We ran HISS on an O vacancy with added 2 H near the interface of amorphous Al2O3 on amorphous InGa3Zn2O8 (1.1 Å into the amorphous InGa3Zn2O8 from interface 1) (remark: one site in one model; a lower structure may be missing; the passivant doesn't stay bonded at the defect; includes a wider rearrangement of the stack; not checked against measurements) and found that its binding energy of 2 H relative to free atoms (positive = bound), with the Fermi level at the valence band maximum of amorphous InGa3Zn2O8 is 11.10 eV and its passivation energy gain relative to 2 free H atoms (positive = bound), for a midgap Fermi level in a-InGa3Zn2O8 is 7.29 eV.
We ran B2GP-PLYP-D3(BJ)//ωB97X-D3(BJ) on gaseous CoCp(PH3)⁺ (quartet, cation of: (cyclopentadienyl)(phosphine)cobalt) (remark: the doublet is spin-contaminated, so the true gap may differ much) and found that its E_elec(S = 1/2) − E_elec(S = 3/2) is 0.49 eV.
We ran ωB97X-D3(BJ) on the transition state of the gas-phase oxidative addition Mo(CH2CHCH2)Cp(CO) + H2 → MoH2(CH2CHCH2)Cp(CO) (2-step reaction in the singlet state, step 2) and found that its magnitude of ν_imag is 509 cm⁻¹ and its total Hirshfeld charge of the reactant 1 fragment is 0.06 e.
When an ordered monolayer of the amine C4H11N (R-NH2 → RNH2*, R = butyl) on clean Co(0001) is calculated with rev-vdW-DF2 (remark: this kind of calculation missed its lab check), the surface coverage that minimizes the energy per molecule (out of 3.81, 4.76 and 5.44) is 3.81 molecules/nm².
We ran r²SCAN with semicore states on an O atom (bonded to 2 Ga and 2 Zn at 1.86 to 2.08 Å) in amorphous In-Ga-Zn oxide (In:Ga:Zn = 3:1:2) (defect-free, quenched sample 2) (remark: such values missed their lab check; a learned potential made the glass) and found that its C_Q(¹⁷O) is -3.34 MHz.
We ran optB88-vdW//rev-vdW-DF2 on the reaction cyclo[CH2CH2CH2CH2CH]* → cyclo[CH2CH2CH2CHCH]* + H* on Si-terminated C49-TiSi2(021) (axes a < c < b) (remark: not checked against measurements) and found that its reaction energy at infinite separation of the adsorbed species is 0.20 eV.
When the reaction [NiCl2]2(g) + 4 Si2Cl6(g) → Ni2Si(s) + 7 SiCl4(g) is calculated with r²SCAN+rVV10//rev-vdW-DF2 (remark: this method missed its lab check, putting depositions too far uphill), the E_elec(products) − E_elec(reactants) is -6.41 eV, the ΔG_rxn (200 °C, each gas at 1 bar) is -7.06 eV, the ΔG_rxn (300 °C, each gas at 1 bar) is -7.16 eV and the ΔG_rxn (400 °C, each gas at 1 bar) is -7.26 eV.
When the nearest metal to an H on metal at an O vacancy holding two H (charge +2) in amorphous InGaZnO4 (cooled at 270 K/ps) is calculated with LAK on r²SCAN geometries (remark: such values missed their lab check; a learned potential made the glass; some sites include a lasting rearrangement of the glass), the mean absolute ⁷¹Ga NQCC (C_Q) across 5 sites where that atom is Ga is 17.9 MHz, the ⁷¹Ga nuclear quadrupole coupling constant C_Q (smallest absolute value, 5 sites with Ga in that position) is 10.0 MHz, the highest gallium-71 quadrupolar coupling magnitude C_Q across 5 sites where the atom is gallium is 27.5 MHz and the 1σ variability of the ⁷¹Ga QCC magnitude (C_Q) among 5 Ga sites is 6.5 MHz.
We ran ωB97X-D3(BJ) on gaseous PbI2⁺ (doublet, rearranged, cation of: lead diiodide) and found that its ZPVE is 0.028 eV.
We ran PBEsol on a lone iridium adatom at an A step on Ir(111) whose edge has antimony in every second site (remark: the adatom is metastable, as it's lower once it enters or rearranges the surface; the added element's arrangement is assumed) and found that its relative energy of the lower-edge step site (terrace = 0) is -1.382 eV.
When phosphorus on the oxygen site in hexagonal La2O3 (space group P-3m1) (occupying 2d with 4 La and 3 O neighbours at an average 2.60 Å) is calculated with r2SCAN, the Q_Bader(P), q = +5 is 2.34 e and the Q_Bader(P), q = -1 is -1.53 e.
When Br atom loss from gaseous TaClBr3 to form TaClBr2 is calculated with PBE0-D3(BJ)//ωB97X-D3(BJ) (remark: not checked against measurements; a ground state's spin is unsure), the D_0 is 3.83 eV.
We ran ωB97M-V/SMD//B3LYP-D4 with 12 explicit outer waters and a learned potential's vibrations on the aqueous conversion of [Sc(NH3)(OH)(H2O)4]²⁺ (octahedral, singlet) to [Sc(NH3)(OH)(H2O)5]²⁺ (capped octahedral, singlet) (water gained or lost referenced to the liquid) (remark: not checked against measurements; unsure by about 10 kJ/mol) and found that its standard free energy change ΔG° at 25 °C is 8.0 kJ/mol.
When a Zn atom (bonded to 5 O; 3.93 Å from the defect) at interstitial H (charge +1; as a hydroxyl; nearest metals Zn at 2.3 Å, Zn at 2.4 Å, Zn at 2.4 Å, In at 2.5 Å and Zn at 2.6 Å) in amorphous In-Ga-Zn-O (In:Ga:Zn = 1:1:4) is calculated with HSE06 on r²SCAN geometries (remark: such values missed their lab check; a learned potential made the glass; includes a lasting rearrangement of the glass), the ⁶⁷Zn quadrupole coupling C_Q (eQV_zz/h) is 19.4 MHz.
We ran ωB97M-V/SMD//B3LYP-D4 on the aqueous cleavage of the Si-O bond of Si(OH)2-O in the ring Si(OH)2O(Si(OH)2O)3 (a cluster model of SiO2) by H3PO4 (3 additional explicit H₂O, etchant at 1 mol L⁻¹, associative reaction path) (remark: this method missed its lab check) and found that its reactant-complex free energy at 25 °C, referenced to the free reactants is -7.0 kJ/mol, its Gibbs free energy of the first transition state (Si-O bond formation) relative to the separated reactants at 25 °C is 47.0 kJ/mol, its free energy of the adduct intermediate relative to the isolated reactants at 25 °C is 43.6 kJ/mol, its Gibbs free energy of TS2 (Si–O bond cleavage with H transfer) relative to the separated reactants at 25 °C is 56.9 kJ/mol and its G(product complex) − G(separated reactants) at 25 °C is 12.0 kJ/mol.
We ran optB88-vdW//r²SCAN+rVV10 on an inhibitor layer of CF3COOH (bound by CF3COOH + NH2* → C2O2F3* + NH3) on a-Si3N4 surface bearing 4.3 NH2 groups and 4.3 NH groups per nm² (1.16 nm² supercell) (remark: r2SCAN+rVV10 missed its lab check on layers' densities and losses; one patch of a glass that a learned potential made; the slab has a lower form) and found that its saturation density of molecules, until sites are exhausted or further molecules bind over 0.7 eV more weakly than the first is 3.4 molecules per nm².
When CH3 on CoSi2(110) with mixed Co/Si termination (surface cell area 1.21 nm²) is calculated with RPBE//rev-vdW-DF2 (remark: not checked against measurements), the average E_ads at 11.5 adsorbates/nm², negative for exothermic adsorption is -0.98 eV.
When polar orthorhombic (Pca21) Hf0.5Zr0.5O2 with Y on 3.12% of the cation sites, Sc on 3.12% of the cation sites and compensating vacancies on 1.56% of the O sites (stress-free, one quasi-random Hf15Zr15YScO63 cell) is calculated with r²SCAN+rVV10, the average transverse effective charge Z*T of Y is 3.99 e, the average transverse effective charge Z*T of Hf is 5.21 e, the average transverse effective charge Z*T of Zr is 5.30 e, the average transverse effective charge Z*T of Sc is 3.83 e and the average transverse effective charge Z*T of O is -2.63 e.
When Co on Zr's site in monoclinic ZrO2 (space group P21/c) (net spin 4 μB at charge -1 and 3 μB at charge -2) is calculated with r²SCAN + one-dimensional multiphonon theory with HSE06 coupling (remark: from an extrapolated curve; other routes probably dominate; such values missed their lab check badly, and real capture can be far faster), the direct NMP electron capture cross section, 300 K, charge state -1 is 2.1e-23 cm².
When CCCHCHCHCC(ads) → CCCHCCHCC(ads) + H(ads) on the Ru(10-15) surface is calculated with rev-vdW-DF2, the C-H separation at the saddle point for the dissociating bond is 1.51 Å, the magnitude of the imaginary frequency at the transition state in the rigid-slab approximation is 840 cm⁻¹, the net charge on the adsorbate at the saddle point (Bader partitioning) is -1.62 e and the zero-point energy correction to the forward activation energy is -0.22 eV.
When H atom loss from gaseous MoHF3 to form MoF3 is calculated with ωB97M-V//ωB97X-D3(BJ) (remark: not checked against measurements), the D_0 is 2.44 eV.
We ran RPBE//rev-vdW-DF2 on Si2Cl6(ads) → 2 SiCl3(ads) on TaSi2(10-12) with Si termination (remark: a lower path, on which other bonds change too, may exist; DFT didn't follow the whole path) and found that its TS energy vs. gas-phase reactant is 1.67 eV.
When one impact of a neutral 14.3 eV Xe atom on bare Pt(111) (incident at 45° from the normal, on a line that passes 0.70 Å from Pt at the top and 1.57 Å from Pt at the top, slab at 0 K) is calculated with r²SCAN molecular dynamics (remark: one trajectory, not a mean), the final kinetic energy Ek of the atoms left behind after a 320 fs simulation is 2.53 eV, the ΔE_pot(t_end = 320 fs) is 3.78 eV and the accumulated damping loss E_damp to the surrounding solid at the last time step (t = 320 fs) is 2.57 eV.
We ran PBEsol ΔSCF on r²SCAN geometries on a Zr atom (bonded to 7 O at 2.08 to 2.34 Å; 2.6 Å from the defect's centre; 2.9 Å into the monoclinic ZrO2(010) from the electrode's outer plane) at interstitial H (2.0 Å into the monoclinic ZrO2(010) from the electrode's outer plane) in a stack of TiN(001)/m-ZrO2(010)/TiN(001) stack with 5.5 extra O atoms per nm² (remark: atoms' shifts narrowly missed their lab check; one small model of the interface; a final state screened by an electron from the metal, up to 1 eV under the poorly screened one; the shift's zero is unsure by a few tenths of an eV) and found that its Zr 3d CLS vs. the average BE 3–5.5 Å from the metal in defect-free m-ZrO2(010) is -0.13 eV, its initial-state component of the Zr 3d CLS vs. the mean line in pristine m-ZrO2(010) at 3–5.5 Å from the metal is 0.20 eV and its Zr 3d final-state shift relative to the mean line of defect-free monoclinic ZrO2(010) between 3 and 5.5 Å from the metal is -0.33 eV.